Simulation summary

crystal  space group  system  theory  remark  result
β-gallia  -  Li_Ga–Si_Ga center, charge 0, spin 1/2, on the Ga site with 4 O at a mean 1.84 Å and the Ga site with 4 O at a mean 1.84 Å, about C1 symmetry, nucleus: Ga with 4 O at 1.83 to 1.86 Å, 3.3 Å from the atom with the most spin  PBEsol on HSE06 geometries  -  quadrupole coupling eQVzz/h of ⁶⁹Ga 16.2 MHz; net spin on the atom (in its Voronoi cell) -0.001 electrons
1.3×10²¹ cm⁻³ Tl-doped SiC (polytype 4H, P63mc, C-site dopant fraction 2.78%)  -  periodic array of neutral dopants, site beside 4 Si (hexagonal), at the undoped r2SCAN lattice, site symmetry 3m, no spin-orbit coupling  r2SCAN meta-GGA  not checked against measurements; another form is close in energy, and other methods may prefer it  calculated mean energy of the lowest minority-spin impurity band in the gap (above the valence band edge) 1.28 eV; calculated bottom of the lowest minority-spin impurity band in the gap (above the valence band edge) 1.16 eV; calculated top of the lowest minority-spin impurity band in the gap (above the valence band edge) 1.35 eV; filling of the lowest minority-spin impurity band in the gap 100 %; share on Tl of the lowest minority-spin impurity band in the gap 31 %; share on Tl's neighbors of the lowest minority-spin impurity band in the gap 26 %
monoclinic hafnium dioxide  P21/c  Al_Hf–Si_Hf center, charge 0, spin 1/2, about C1 symmetry, nucleus: Hf with 7 O at 2.02 to 2.29 Å, 2.15 Å from the atom with the most spin  r2SCAN on HSE06 geometries  a lower, rearranged state exists; the isotropic part lacks core polarization  isotropic ¹⁷⁷Hf hyperfine coupling a -11.8 MHz; axial ¹⁷⁷Hf hyperfine coupling b (A∥ = a + 2b) 1.28 MHz
TaN  P-62m  Ar trapped at a vacancy of N, Ar next to 5 Ta and 4 N  r2SCAN meta-GGA  -  shortest Ar-Ta distance 2.24 Å; shortest Ar-N distance 2.75 Å; distance of Ar from the nearest ideal N site (a vacated one) 0.20 Å
amorphous InGaO_x (In/Ga = 1/2)  -  O atom (of a hydroxyl; neighbours In at 2.14 Å (which has 5 O), In at 2.30 Å (5 O), Ga at 2.34 Å (6 O); H at 0.998 Å; 1.0 Å from the defect) at interstitial H (charge -1; as a hydroxyl; nearest metals In at 2.5 Å, In at 2.5 Å, In at 2.5 Å, Ga at 2.9 Å and Ga at 3.1 Å)  LAK on r2SCAN geometries  such values missed their lab check; a learned potential made the glass; metals trap two of the electrons, and in HSE06 such forms are almost never as stable as charge +1; includes a lasting rearrangement of the glass; the sign means little, as η is near 1  quadrupole coupling C_Q of ¹⁷O 4.14 MHz; field-gradient asymmetry η 0.93
cubic gallium(III) phosphide  -  Si_Ga–Te_P center, charge +1, spin 1/2, about C3v symmetry, nucleus: Ga with 4 P at 2.35 to 2.39 Å, 3.93 Å from the atom with the most spin, mean of 6 alike  DD-PBE0 on HSE06 geometries  this charge is never the stable one; the isotropic part lacks core polarization  isotropic ⁶⁹Ga hyperfine coupling a 53.5 MHz; axial ⁶⁹Ga hyperfine coupling b (A∥ = a + 2b) 4.04 MHz
adsorbate-free Al(111)  -  C atom (bonded to H, 2 C and Hf; one of 5 alike) of intact adsorbed HfCp(NMe2)3, coverage 0.91 per nm²  r2SCAN ΔSCF on r2SCAN+rVV10 geometries  its lab check passed, but had no case like this; the hole is probably overscreened in this small cell; a charge-transfer final state, so the main line may lie higher  core-level C 1s binding energy (from the Fermi level, calibrated to one measured line) 285.73 eV
the gas-phase dissociative ionization e⁻ + GeH(NMe2) → GeH + NMe2⁺ (rearranged) + 2 e⁻  -  -  CCSD(T)//ωB97X-D3(BJ)  not checked against measurements  thermochemical threshold energy at 0 K 9.14 eV
α-cristobalite SiO2(101) with 4.9 Cl per nm²  -  surface Cl atom (bonded to Al of the adsorbate; 0.6 Å above the adsorbate-free surface's top heavy atom) beside reacted AlMe2Cl (split into CH3AlCl2 (with Cl from the slab, on Cl) and CH3 (on Si)), coverage 0.61 per nm²  r2SCAN on r2SCAN+rVV10 geometries  other products may be lower  Bader charge of Cl (ground state) -0.81 e; Bader charge of Cl (with the core hole, counting its charge) 0.00 e
vacant O site near the junction of HfSiO4 with the (001) surface of Si  -  2.7 Å into the amorphous HfSiO4 from interface 1, the upper (001) face of Si against HfSiO4, at a site bonded to 2 Hf + 1 Si, Fermi level at the VBM of Si, against O2 molecules  HSE06 hybrid DFT  one site in one model; includes a wider rearrangement of the stack; not converged with the cell's size; a lower structure may be missing; not checked against measurements  formation energy (charge +2) 4.82 eV
amorphous SiOCN with 11% H (modelled as Si40O40N18C10H14)  -  reaction Si-C + HBr → Si-Br + H-C of one molecule with one Si-C bond, at one 1.84 Å bond picked as typical, with the attacked Si bonded to 1 O and 3 C, and the leaving C to 2 H and 2 Si at angles of 105°, 109° and 114° to the bond, in the product  r2SCAN+rVV10  the glass is a bond-switching model  Bader charge of the attacked Si 2.78 e; Bader charge of the leaving C -0.72 e; Bader charge of the molecule's Br -0.67 e; Bader charge of the transferred H 0.06 e
Ta2AlC  P63/mmc  Pt diffusion by exchange with a vacancy, on Al's site, paired with a vacancy of Al  PBEsol on r2SCAN geometries  not checked against measurements; activation energies built on it missed their lab check  migration barrier (within the (001) plane) 0.64 eV; top of the highest hop in which the guest moves (above the lowest guest-vacancy pair) 0.62 eV
single Sn adatom at a triangular-microfacet step edge (B step) on the (111) face of Pd  -  -  transition-state theory on PBEsol  the same calculation in r2SCAN+rVV10 missed its lab check on barriers; the program warned about an electronic state; the prefactor is assumed, and may be tenfold off  rate per path of descending the step by exchange (25 °C) 2e+08 s⁻¹; rate per path of descending the step by exchange (100 °C) 1.2e+09 s⁻¹; rate per path of descending the step by exchange (250 °C) 9.8e+09 s⁻¹; rate per path of descending the step by exchange (400 °C) 3.1e+10 s⁻¹
F-terminated Si(100)-(2×1) (one F per dimer atom)  -  etch step (*Si)2SiF2 + Cl2(g) → (*Si)SiClF2 + *SiCl (Cl2 breaking the Si-Si back bond; once the site has reacted with 1 F2), 1.18 nm² cell  HSE06-D3(BJ)//r2SCAN+rVV10 with a CCSD(T) cluster correction  not checked against measurements; the molecule's second half may instead land elsewhere or escape  reaction energy (from the separated reactants to the product) -2.51 eV
Ge(111) with one H bonded to every outermost Ge atom  -  etch step (*Ge)SiHCl2 + H(g) → *Ge• + SiH2Cl2(g) (H• breaking the last Si-Ge back bond, from the Si side), 1.25 nm² cell  RPBE//r2SCAN+rVV10  r2SCAN+rVV10 missed its lab check on barriers; any barrier to the etchant's arrival is left out; its electronic state is in doubt; semilocal DFT tends to lower or remove radicals' barriers; the saddle covers only a later part of the step  activation barrier (from the start of the path) 0.09 eV; transition-state energy (relative to the separated reactants) -0.89 eV; overall barrier (largest rise from any state to a later one, desorption included) 0.09 eV
an extra Cl atom in amorphous W2C  -  in one cell, at the most stable site, with nearby atoms W 2.36, W 2.36, W 2.44, W 2.50, C 2.63, W 2.88 Å away, without zero-point energy  r2SCAN meta-GGA  not checked against measurements; a site's energy may be too low, if the glass itself settled; a most stable site has a host atom moved to another place, and a lower one may have been missed; a learned potential made the glass  solution energy at the most stable site (per atom, from Cl2 gas) 1.24 eV